Simulation summary

amorphous Al2O3 surface bearing 7.2 OH groups per nm², reaction Ru(C6H6)(chd) → Ru(C6H6)* + chd (with further changes of bonds; Ru(C6H6)(chd) = (benzene)(1,3-cyclohexadiene)ruthenium), slab cell with a surface area of 1.11 nm² / rev-vdW-DF2//r²SCAN+rVV10 (remark: not checked against measurements; one patch of a glass that a learned potential made; other bonds change too; the slab has a lower form) / energy of the adsorbed products relative to the separated reactants -0.22 eV / ΔE_r for non-interacting reactants going to non-interacting products 0.27 eV / desorption energy of the gaseous by-product 0.49 eV
C2H5 + O → C2H4 + OH reaction with all species adsorbed on Ru(10-15) / optB88-vdW//rev-vdW-DF2 (remark: not checked against measurements) / reaction energy at infinite separation of the adsorbed species -0.16 eV
Langmuir–Hinshelwood step EtCp_ad + O_ad → cyclo[C(CHCH3)CHCHCHCH]_ad + OH_ad on Co(0001) / r²SCAN+rVV10//rev-vdW-DF2 (remark: not checked against measurements) / reaction energy at infinite separation of the adsorbed species 0.02 eV
reaction Ir(Me-amd)* → Ir* + Me-amd* on Al/Ir-terminated IrAl(110), Me-amd: N,N'-dimethylacetamidinate / RPBE//rev-vdW-DF2 (remark: this method puts whole depositions too far uphill) / reaction energy at infinite separation of the adsorbed species 0.58 eV
β-Si3N4(0001) surface with OH and NH densities of 6.0 and 6.0 nm⁻², respectively, reaction N-H* + Ru(dmpd)2 → N-Ru(dmpd)* + Hdmpd (Ru(dmpd)2 = bis(2,4-dimethylpentadienyl)ruthenium), slab cell with a surface area of 1.50 nm² / r²SCAN+rVV10 (remark: not checked against measurements; the slab has a lower form) / energy of the adsorbed products relative to the separated reactants 0.31 eV / ΔE_r for non-interacting reactants going to non-interacting products 0.92 eV / desorption energy of the gaseous by-product 0.61 eV
clean (110) facet of Mo, reaction TiCl4 → TiCl2* + Cl* + Cl* (in which further bonds part too), slab cell with a surface area of 1.12 nm² / RPBE//r²SCAN+rVV10 (remark: not checked against measurements; other bonds change too) / energy of the adsorbed products relative to the separated reactants -1.94 eV
the reaction Al(CH3CH(CH2)CH3)3Cl* + Rh(CO)2* → Al(CH3CH(CH2)CH3)2Cl* + Rh(CH3CH(CH2)CH3)(CO)2* on Al/Rh-terminated RhAl(110) / rev-vdW-DF2 (remark: this method puts whole depositions too far uphill; an adsorbate has partly split) / reaction energy at infinite separation of the adsorbed species -0.75 eV
decomposition of adsorbed Ta(N(CH3)2) to an adsorbed Ta atom and adsorbed N(CH3)2 on the Si-terminated (10-12) surface of TaSi2 / rev-vdW-DF2 (remark: this method puts whole depositions too far uphill) / reaction energy at infinite separation of the adsorbed species 0.64 eV
amorphous SiO2 with 4.1 OH per nm², reaction AsH3 → AsH2* + H* (with the H going to the surface's O, opening one of the surface's Si-O bonds), 1.45 nm² cell / rev-vdW-DF2//r²SCAN+rVV10 (remark: not checked against measurements; one patch of a glass that a learned potential made; the slab has a lower form) / energy of the adsorbed products relative to the separated reactants 0.67 eV
bond scission of adsorbed SiHF2 that gives SiHF* and F* on rhodium (211) / RPBE//rev-vdW-DF2 (remark: not checked against measurements) / reaction energy at infinite separation of the adsorbed species 0.14 eV
elementary step CH2N* → HCN* + H* at the Al/Ni-terminated (110) surface of NiAl / optB88-vdW//rev-vdW-DF2 (remark: not checked against measurements) / reaction energy at infinite separation of the adsorbed species 0.56 eV
Nb(CH3)3(ads) → Nb(CH3)2(ads) + CH3(ads) on NbSi2(10-12) with Si termination / RPBE//rev-vdW-DF2 (remark: this method puts whole depositions too far uphill; the surface itself rearranges; a bond is so stretched that an adsorbate may be little more than its pieces) / reaction energy at infinite separation of the adsorbed species -0.80 eV
amorphous silicon nitride with 20 at.% incorporated H (SiN:H, simulated as Si44N62H26), reaction Si-N + HBr → Si-Br + H-N of one molecule with one Si-N bond, 2 typical bonds, averaged / PBE0-D3(BJ) on r²SCAN+rVV10 geometries (remark: the same calculation in r2SCAN+rVV10 missed its lab check on reaction energies; the glass is a bond-switching model; many such bonds gave no path; at some sites it includes a lasting rearrangement of the glass) / reaction energy relative to the gas-phase molecule and the pristine glass (negative = exothermic) -0.32 eV
bare Cu(111), reaction Zr(NMe2)4 → Zr(NMe2)3* + NMe2* (Zr(NMe2)4 = tetrakis(dimethylamido)zirconium) at a full inhibitor layer of acetic acid (bound by AcOH → C2H3O2* + ½ H2; 6.7 per nm²), less one molecule per cell,, 1.48 nm² cell / rev-vdW-DF2//r²SCAN+rVV10 (remark: not checked against measurements; the inhibitors move aside, over an unknown barrier) / energy of the adsorbed products relative to the separated reactants -0.88 eV
reaction between adsorbed IrCl3 and one hydrogen adatom yielding surface-bound IrCl2 and HCl on the Si-terminated (011) face of IrSi (axes chosen so that b < a < c) / rev-vdW-DF2 (remark: this method puts whole depositions too far uphill; a bond is so stretched that an adsorbate may be little more than its pieces) / reaction energy at infinite separation of the adsorbed species 0.42 eV
clean (110) facet of W, reaction HfCl4 → HfCl4* (between the inhibitors) at a full inhibitor layer of butyl(dimethylamino)dimethylsilane (bound by SiMe2(nBu)(NMe2) → SiC8H20N* + ½ H2; 2.0 per nm²), less one molecule per cell,, slab cell with a surface area of 1.48 nm² / r²SCAN+rVV10 (remark: not checked against measurements) / energy of the adsorbed products relative to the separated reactants -2.85 eV
otherwise H-terminated Si(001)-(2×1), reaction SiH2CH3* → SiH* + CH4(g) (elimination from an adsorbed fragment; the group's CH3 leaves with one of its own H atoms) at the two atoms of one dimer (Ge-SiH2CH3 and Ge-H), lateral cell area of 2.36 nm² / ωB97M-V//r²SCAN+rVV10 (remark: not checked against measurements) / ΔE_rxn (separated products) 1.84 eV / ΔE_rxn (adsorbed products, before desorption) 1.70 eV / desorption energy of the gaseous product 0.14 eV
RhH(PF3)3 dissociation into RhH(PF3)2 and PF3 on the Si-terminated (011) surface of MnP-type RhSi (lattice axes b < a < c) / rev-vdW-DF2 (remark: this method puts whole depositions too far uphill) / reaction energy at infinite separation of the adsorbed species -0.58 eV
otherwise H-passivated Si(001)-2×1 surface with non-rebonded SB steps, reaction GeH3* + H* → GeH2* + H2(g) (elimination from an adsorbed fragment; the group's H leaves with the other site's H) at two neighbouring atoms of a step's edge (Si-GeH3 and Si-H), lateral cell area of 4.73 nm² / r²SCAN+rVV10 (remark: not checked against measurements; other bonds change too; the path's product lies well above the lowest) / ΔE_rxn (separated products) 2.19 eV / ΔE_rxn (adsorbed products, before desorption) 2.15 eV / desorption energy of the gaseous product 0.04 eV
organosilicate glass (SiCOH) with one methyl group to three Si (modelled as Si30C10O55H30), reaction Si-CH3 + NH3 → Si-NH2 + CH4 of one molecule with one Si-CH3 bond, at one 1.83 Å bond picked for a low product, with the attacked Si bonded to 3 O and 1 C, and the leaving C to 3 H and 1 Si at angles of 109°, 112° and 113° to the bond / r²SCAN+rVV10 (remark: this method missed its lab check on reaction energies; the glass is a bond-switching model) / reaction energy E_rxn (w.r.t. the isolated molecule and bare glass, by-product outgassed, negative if downhill) -0.86 eV
the reaction AlCl2* → AlCl* + Cl* on Al-terminated Al3Ti(110) / RPBE//rev-vdW-DF2 (remark: this method puts whole depositions too far uphill) / reaction energy at infinite separation of the adsorbed species 0.27 eV
transfer of one hydrogen atom from adsorbed PH2 to the Mo/N-terminated β-Mo2N(001) surface to leave adsorbed PH / RPBE//rev-vdW-DF2 (remark: not checked against measurements; the program warned about an electronic state) / reaction energy at infinite separation of the adsorbed species -1.00 eV
phosphosilicate glass with one P to eight Si (modelled as Si32P4O74), reaction Si-O + H2O → Si-OH + H-O of one molecule with one Si-O bond, at one 1.62 Å bond picked as typical, with the attacked Si bonded to 4 O, and the leaving O to 2 Si at an angle of 148° to the bond / r²SCAN+rVV10 (remark: this method missed its lab check on reaction energies; the glass is a bond-switching model) / reaction energy relative to the gas-phase molecule and the pristine glass (negative = exothermic) 0.41 eV
reaction Zr(MeCp)* → Zr* + (MeCp)* on Si-terminated ZrSi2(021) (axes c < a < b) / RPBE//rev-vdW-DF2 (remark: this method puts whole depositions too far uphill) / reaction energy at infinite separation of the adsorbed species 2.10 eV
Zn2SiO4 in non-crystalline form, reaction Si-O + HF → Si-F + H-O of one molecule with one Si-O bond, one scissile bond of 1.65 Å chosen for a low-energy product, 4 O around the attacked Si, 1 Si and 2 Zn around the leaving O at 119° and 123° to the scissile bond / r²SCAN+rVV10 (remark: this method missed its lab check on reaction energies; a learned potential made the glass; other bonds change too; the search is unsure in glasses with a metal; the molecule splits at another bond first) / reaction energy relative to the gas-phase molecule and the pristine glass (negative = exothermic) -1.14 eV
the reaction CH2NH* → CH2* + NH* on Al/Sc-terminated Al3Sc(111) / rev-vdW-DF2 (remark: not checked against measurements) / reaction energy at infinite separation of the adsorbed species -1.10 eV
the reaction SiHCl* → SiH* + Cl* on Si-terminated C54-TiSi2(111) / r²SCAN+rVV10//rev-vdW-DF2 (remark: not checked against measurements) / reaction energy at infinite separation of the adsorbed species 0.23 eV
hydrogen transfer from SiH4* to the Sc/Si-terminated ScSi(010) surface (c < a < b axis convention) to give SiH3* and H* / optB88-vdW//rev-vdW-DF2 (remark: not checked against measurements) / reaction energy at infinite separation of the adsorbed species -0.31 eV
bond scission of adsorbed SiHF that gives SiH* and F* on iridium (211) / RPBE//rev-vdW-DF2 (remark: not checked against measurements) / reaction energy at infinite separation of the adsorbed species 0.09 eV
H atom transfer from adsorbed CH2C(CH2)NH2 to the Al-terminated θ-CuAl2(001) surface, leaving CH2C(CH2)NH* / rev-vdW-DF2 (remark: not checked against measurements; the surface itself rearranges) / reaction energy at infinite separation of the adsorbed species -0.60 eV
decomposition SiH2I* → SiH2* + I* over Ni-terminated δ-Ni2Si(100), indexed with b < a < c / rev-vdW-DF2 (remark: not checked against measurements; a pose with a barely broken bond is lower) / reaction energy at infinite separation of the adsorbed species -0.23 eV
the reaction SiH3SiH* → SiH3* + SiH* on Si-terminated hexagonal MoSi2(10-11) / RPBE//rev-vdW-DF2 (remark: not checked against measurements; the surface itself rearranges) / reaction energy at infinite separation of the adsorbed species -0.54 eV